{"formula": "3C-SiC", "sg": "F-43m", "case": "In on C's site, charge +1, 2 unpaired electrons", "xc": "PBEsol", "remark": "rough, as its electronic state depends on the k-points", "on-site force constant of In (softest direction) [eV/Å²]": 14.2, "on-site force constant of In (intermediate direction) [eV/Å²]": 14.2, "on-site force constant of In (stiffest direction) [eV/Å²]": 21.0}